Computed values

GaAl2P3 (#156), at 1.5 GPa | HSEsol | calculated minimum direct band gap 3.033 eV
Ca2STe (#166) | DD-r2SCANH | calculated minimum direct band gap 3.596 eV
Ga2Al2BAs5 (#160) | hybrid DFT (HSE06) | calculated minimum direct band gap 0.782 eV
MgCdZn2O4 (#156) | B3PW91 | calculated minimum direct band gap 2.181 eV